Pt₂SnVSe₆ (No. 193) by r²SCAN+rVV10 -> density ρ 7.09 g/cm³, decomposition energy ΔE_d (compound minus competing phases) 195 meV atom⁻¹, cohesive energy of the solid 4.12 eV/atom, density of states at the Fermi energy 0.41 per eV per atom
SrCuO₂ (No. 131) by r²SCAN+U -> largest atomic magnetic moment 0.51 μB, saturation magnetization 0.00 T, ferromagnetic stabilization energy relative to the lowest competing magnetic order -101 meV per magnetic atom
Ti₁₅MnC₁₃ (No. 160) by DFT (r2SCAN) -> largest atomic magnetic moment 3.09 μB, saturation magnetization 0.00 T, spin polarization ratio at the Fermi energy (absolute value) 0.00 %, ferromagnetic stabilization energy relative to the lowest competing magnetic order -8.5 meV per magnetic atom
HfNbS (No. 129) by DFT (r2SCAN) -> theoretical energy band gap 0.00 eV